{"formula": "the aqueous cleavage of the Si-O bond of SiH(SiH3)2-OH (a cluster model of silicon) by acid hydrolysis with H3O⁺", "case": "3 further explicit waters, etchant at 1 mol/L, associative path", "xc": "B3LYP-D4/C-PCM", "remark": "this method missed its lab check; probably too high, as the hydronium must stay beside the bond", "free-energy increase ΔG at 25 °C between the two states identified by ωB97M-V as setting the barrier [kJ mol⁻¹]": 58.2}
{"formula": "amorphous phase of In-Ga-Zn-O with 3:2:1 cation stoichiometry", "case": "O atom (of a hydroxyl; neighbours In at 2.12 Å (which has 6 O), In at 2.26 Å (6 O); H at 0.976 Å; 0.98 Å from the defect) at interstitial H (charge +1; as a hydroxyl; nearest metals Ga at 2.5 Å, In at 2.6 Å, In at 2.7 Å, In at 2.8 Å and In at 2.8 Å)", "xc": "r2SCAN ΔSCF", "remark": "a learned potential made the glass; without the cell's charged background, about 0.2 eV higher per unit of positive charge", "O 1s binding energy relative to the average for oxygen in the defect-free film [eV]": 1.10}
{"formula": "shorted SrRuO3(001)/PbTiO3(001)/SrRuO3(001) MFM stack (tetragonal P4mm ferroelectric, RuO2 electrode termination)", "case": "17 cation planes thick, ending in PbO, cubic perovskite SrRuO3 strained to fit the film, abrupt single-domain model, with La in place of all the outermost cations at its top interface, polarized away from the top interface, reached by spontaneous reversal from the opposite polarity", "xc": "r2SCAN+rVV10", "remark": "the same calculation in HSE06 missed its lab check; sensitive to spin; carriers spilled into the film in r2SCAN+rVV10, so barriers and fields reflect a pinned band edge, not the interface", "electron Schottky barrier height with polarization pointing away from the interface [eV]": 0.79, "Φn (P pointing toward the interface) [eV]": -0.05, "p-type SBH (polarization away from the interface) [eV]": 1.22, "Φp (P pointing toward the interface) [eV]": 2.06}
{"formula": "amorphous Ga-Zn-O with Ga:Zn = 1:2", "case": "Zn atom (bonded to 4 O; 3.87 Å from the defect) at an O vacancy (charge +2; the missing O was bonded to 4 Zn; nearest metals Zn at 2.4 Å, Zn at 2.5 Å, Zn at 2.7 Å, Zn at 2.8 Å and Zn at 3.2 Å)", "xc": "LAK on r2SCAN geometries", "remark": "such values missed their lab check; a learned potential made the glass", "⁶⁷Zn quadrupole coupling constant (C_Q) [MHz]": 32.1}
{"formula": "MoF6* on Si-terminated tetragonal MoSi2(112) with F* preadsorbed at 14.5 nm⁻²", "case": "1.24 nm² cell", "xc": "optB88-vdW//rev-vdW-DF2", "remark": "the same calculation in rev-vdW-DF2 missed its lab check on clean surfaces; the surface itself rearranges; the layer rearranges into a lower form than its reference; it may split as it lands; a ligand has nearly left the adsorbed molecule; the layer has a lower arrangement that the search missed; may include a further rebuilding of the surface", "change in E_ads with respect to the pristine surface (positive = less strongly bound) [eV]": 1.89}
{"formula": "amorphous In-Zn-O with In:Zn = 1:5", "case": "O atom (bonded to 1 In and 3 Zn; 3.89 Å from the defect) at interstitial H (charge +1; as a hydroxyl; nearest metals Zn at 2.2 Å, Zn at 2.3 Å, Zn at 2.4 Å, Zn at 2.5 Å and Zn at 2.6 Å)", "xc": "r2SCAN", "remark": "not checked against measurements; a learned potential made the glass; without the cell's charged background, about 0.2 eV higher per unit of positive charge; with the core hole its sign may differ", "initial-state O 1s core-level binding energy shift relative to the O average in the defect-free film [eV]": 0.27, "O 1s BE shift (initial state only, same atom, defective minus pristine) [eV]": 0.13}
{"formula": "C", "sg": "Fd-3m, No. 227", "case": "S on a lattice site neighboring S on a lattice site, charge -1, spin 1/2, about Cs symmetry, nucleus: C with 4 C at 1.54 to 1.56 Å, 3.97 Å from the atom with the most spin", "xc": "r2SCAN on HSE06 geometries", "remark": "in a test radical the isotropic part was over 25% off the all-electron value", "¹³C Fermi contact term a [MHz]": 24.5, "¹³C anisotropic hyperfine parameter b (A∥ = a + 2b) [MHz]": 1.98}
{"formula": "amorphous phase of In-Ga-Zn-O with 2:1:1 cation stoichiometry", "case": "Zn atom (neighbours O at 1.94, 2.05, 2.16 and 2.19 Å; H at 1.66 Å; nearest metal In at 3.09 Å; 1.66 Å from the defect) at an O vacancy holding one H (charge -1; as H on metal; the missing O was bonded to 1 In, 1 Ga and 1 Zn; nearest metals Ga at 1.5 Å, In at 1.8 Å, Zn at 2.1 Å, In at 3.6 Å and In at 3.6 Å)", "xc": "HSE06 ΔSCF on r2SCAN geometries", "remark": "not checked against measurements; a learned potential made the glass; it may ionize in a larger cell; metals trap two of the electrons, and in HSE06 such forms are almost never as stable as charge +1; without the cell's charged background, about 0.2 eV higher per unit of positive charge", "Zn 2p binding energy relative to the average for zinc in the defect-free film [eV]": -0.24}
{"formula": "aqueous-phase scission of the aluminum–arsenic bond in Al(OH)2(H2O)-AsH2 (a molecular model for AlAs) by HCl", "case": "3 further explicit waters, etchant at 1 mol/L, its parts already together, direct path with no adduct", "xc": "r2SCAN-D4/SMD//B3LYP-D4", "remark": "this method missed its lab check; the metal has fewer neighbors than in many solids, so may react far more easily than its film; the metal may hold too few waters; ωB97M-V's barriers on metals are below measured ones", "Gibbs free energy of activation ΔG‡ at 25 °C for the greatest climb from the reactants or any previously reached minimum (whether or not on the path) [kJ mol⁻¹]": 38.2, "per-bond log10 TST rate (rate in s⁻¹) for 1 M preassociated etchant at T = 25 °C": 6.1}
{"formula": "the aqueous oxidation of the Si-H bond of SiH(SiH3)(OH)-H (a cluster model of silicon) by HO2⁻", "case": "3 further explicit waters, etchant at 1 mol/L, multistep oxidation", "xc": "ωB97M-V/SMD//B3LYP-D4", "remark": "this method missed its lab check", "ΔEel(separated reactants → reactant complex) [kJ mol⁻¹]": -64.7, "electronic energy of TS1 (Si–O bond formation) relative to the isolated reactants [kJ mol⁻¹]": -44.8, "electronic energy ΔE of the addition intermediate referenced to the free reactants [kJ mol⁻¹]": -63.5, "Eel(product complex) − Eel(separated reactants) [kJ mol⁻¹]": -513.1}
{"formula": "F at the Σ11 STGB (boundary plane (113), tilt axis [1-10]) in fcc Al", "case": "substituting for Al, 2.52 solute atoms per nm²", "xc": "r2SCAN", "d_min(F-Al) [Å]": 1.82, "normal expansion relative to the clean grain boundary [Å]": 0.06}
{"formula": "Al(CH3)2Cl on NiAl(110) (Al/Ni termination) precovered by 1,4-diisopropyl-1,4-diazabutadiene at 1.2 per nm²", "case": "1.64 nm² cell, iPr-dad: 1,4-diisopropyl-1,4-diazabutadiene", "xc": "r2SCAN+rVV10//rev-vdW-DF2", "remark": "the same calculation in rev-vdW-DF2 missed its lab check on clean surfaces", "ΔE_ads (negative for stable adsorption) [eV]": -1.52}
{"formula": "rearranged amorphous SiO2 with F", "case": "one impact of a neutral 5 eV F atom, incident along the normal, on a line that passes 0.56 Å from F 1.4 Å below the top and 0.92 Å from Si 2.3 Å below the top, slab at 0 K", "xc": "PBEsol on r2SCAN geometries", "remark": "not checked against measurements; one trajectory, not a mean; a learned potential made the glass", "lasting energy change of the relaxed slab holding the F and whatever left it, at rest, relative to the untouched slab and the free projectile [eV]": -1.18}
{"formula": "NbC", "sg": "Fm-3m, No. 225", "case": "in tension along [100], other stresses relaxed", "xc": "r2SCAN", "d(Nb–C) of the most stretched bond at tensile strain ε = 0% [Å]": 2.241, "d(Nb–C) of the most stretched bond at tensile strain ε = 1% [Å]": 2.263, "d(Nb–C) of the most stretched bond at tensile strain ε = 2.5% [Å]": 2.297, "d(Nb–C) of the most stretched bond at tensile strain ε = 5% [Å]": 2.353}
{"formula": "amorphous phase of In-Ga-Zn-O with 2:3:1 cation stoichiometry", "case": "Ga atom (neighbours O at 1.82, 1.84 and 1.85 Å; nearest metal In at 2.96 Å; 2.19 Å from the defect) at an O vacancy with one H 4.0 Å away (charge 0; as H on metal; the missing O was bonded to 2 In and 2 Ga; the metals nearest to the vacant site are In at 1.7 Å, Zn at 1.8 Å, Ga at 2.2 Å, Ga at 3.2 Å and Ga at 3.6 Å)", "xc": "HSE06 on r2SCAN geometries", "remark": "a learned potential made the glass; it may ionize in a larger cell; this form is never the stable one in HSE06", "s-projected atomic spin population (PAW sphere) [electrons]": 0.034, "p-projected spin density integrated over the atomic PAW sphere [electrons]": 0.056, "d contribution to the atomic spin moment inside the PAW sphere [electrons]": 0.021}
{"formula": "amorphous phase of In-Ga-Zn-O with 4:1:1 cation stoichiometry", "case": "O atom (bonded to 1 In and 1 Ga; to 2 In and 1 Ga without the defect; 3.92 Å from the defect) at interstitial H (charge -1; as a hydroxyl; nearest metals In at 2.6 Å, In at 2.7 Å, In at 2.7 Å, In at 3.0 Å and In at 3.1 Å)", "xc": "HSE06 on r2SCAN geometries", "remark": "such values missed their lab check; a learned potential made the glass; it may ionize in a larger cell; metals trap two of the electrons, and in HSE06 such forms are almost never as stable as charge +1", "nuclear quadrupole coupling constant C_Q of ¹⁷O [MHz]": -4.80}